AuGaGeTe₄ in #39 by PET-MAD-S 1.6 (machine-learned potential) → volume 31.3 Å³/atom
niobium titanium oxide (NbTi₃O₈) in #12, -1% (001) biaxial strain by PET-OMat-S (machine-learned potential) → volume 11.0 Å³/atom